First-principles data

[r2SCAN] KCo2As2 [I4/mmm]: formation energy = -0.38 eV/atom
[r2SCAN] chalcopyrite silver aluminium sulfide: formation energy = -0.91 eV/atom